DFT (r2SCAN) predicts that an O atom (bonded to 1 In and 2 Zn; to 1 In, 2 Ga and 1 Zn without the defect; 2.66 Å from the defect) at an O vacancy (charge +2; the missing O was bonded to 2 In and 2 Zn; nearest metals Zn at 2.3 Å, Zn at 3.1 Å, In at 3.1 Å and In at 3.2 Å) in a-InGaZnO4 (low density, 5.24 g/cc) (remark: such values missed their lab check; a learned potential made the glass) has a quadrupole coupling C_Q of ¹⁷O of 4.98 MHz and a field-gradient asymmetry η of 0.59.